{"compound": "Ba2IrH5", "space_group": "I4mm", "method": "r2SCAN", "elastic constant (C11) [GPa]": 59.5, "elastic constant (C12) [GPa]": 29.9, "elastic constant (C13) [GPa]": 23.8, "elastic constant (C33) [GPa]": 74.6, "elastic constant (C44) [GPa]": 16.4, "elastic constant (C66) [GPa]": 29.7}
{"compound": "tetragonal Ba2YCr3O8", "space_group": "P4/mmm", "method": "r2SCAN+U", "nearest neighbours (Cr–O) [Å]": 1.87, "nearest neighbours (Y–O) [Å]": 2.41, "nearest neighbours (Ba–O) [Å]": 2.72}
{"compound": "cubic Co7Ni", "space_group": "Fm-3m", "method": "r2SCAN+SOC", "orbital moments (spins along a, Ni) [μB]": 0.036}
{"compound": "rhombohedral Y3MgNi8", "space_group": "R3m", "method": "r2SCAN", "states at the Fermi level [per eV per atom]": 0.58}
{"compound": "tetragonal NiIrZn2", "space_group": "P4/mmm", "method": "r2SCAN", "states at the Fermi level per eV per atom of its element (Ni 3d)": 0.48, "states at the Fermi level per eV per atom of its element (Ir 5d)": 0.38, "states at the Fermi level per eV per atom of its element (Zn 3d)": 0.015}
{"compound": "NbW3Te6Se2", "space_group": "Pmm2", "method": "r2SCAN+rVV10", "computed band gap [eV]": 0.00}
{"compound": "triclinic BaCu2V2O8", "space_group": "P-1", "method": "r2SCAN", "distance to the next valence band of its spin [eV]": 0.22}
{"compound": "monoclinic Ca8Ga2Al", "space_group": "C2/m", "method": "r2SCAN", "mean Bader charge (Ca) [e]": 1.18, "mean Bader charge (Ga) [e]": -3.07, "mean Bader charge (Al) [e]": -3.30}
{"compound": "trigonal Ba3Fe2TiO9", "space_group": "P-3m1", "method": "r2SCAN+U", "electrons per atom (filled shells, O 2p)": 5.1, "band centre from the valence band top (filled shells, O 2p) [eV]": -2.20}
{"compound": "monoclinic Au8GeSb2", "space_group": "C2/m", "method": "r2SCAN", "permittivity at 633 nm (ε1)": -20, "permittivity at 633 nm (ε2)": 22}
{"compound": "trigonal UZr2Se6", "space_group": "P-31m", "method": "HSE06", "computed least direct gap [eV]": 1.80}
{"compound": "Hf2TiNiPd3As4", "space_group": "Pm", "method": "r2SCAN", "field gradient Vzz (Ti) [×10²¹ V/m²]": -1.89, "field gradient's asymmetry (Ti)": 0.36, "quadrupole coupling size (Ti) [MHz]": 11.3, "highest NQR line (Ti) [MHz]": 2.38, "field gradient Vzz (Ni) [×10²¹ V/m²]": 3.54, "field gradient's asymmetry (Ni)": 0.17}
{"compound": "rhombohedral SrGa2O(BO3)2", "space_group": "R32", "method": "r2SCAN", "energy above hull [meV/atom]": 46, "cohesive energy [eV/atom]": 5.84, "density [g/cm³]": 3.41}
{"compound": "tetragonal Sr2Rh4SnBi3", "space_group": "P-4m2", "method": "r2SCAN", "plasma frequency [eV]": 3.91, "rms Fermi velocity [×10⁵ m/s]": 5.07, "resistivity times mean free path [×10⁻¹⁶ Ω m²]": 16.9, "lowest plasma frequency [eV]": 2.84, "highest plasma frequency [eV]": 4.35, "resistivity times mean free path along best axis [×10⁻¹⁶ Ω m²]": 13.2}
{"compound": "orthorhombic Sc3Pt4In", "space_group": "Pmma", "method": "r2SCAN", "interband ε2 (0.5 eV)": 97, "interband ε2 (0.75 eV)": 45, "interband ε2 (1 eV)": 33, "interband ε2 (1.25 eV)": 16, "interband ε2 (1.5 eV)": 9.1, "interband ε2 (2 eV)": 5.5}
{"compound": "tetragonal Au4InSnSb2", "space_group": "I4/mmm", "method": "r2SCAN", "electrons per atom (filled shells, Au 5d)": 9.6, "band centre from the Fermi level (filled shells, Au 5d) [eV]": -4.83, "electrons per atom (filled shells, In 5s)": 1.6, "band centre from the Fermi level (filled shells, In 5s) [eV]": -5.07, "electrons per atom (filled shells, In 5p)": 1.8, "band centre from the Fermi level (filled shells, In 5p) [eV]": -3.80}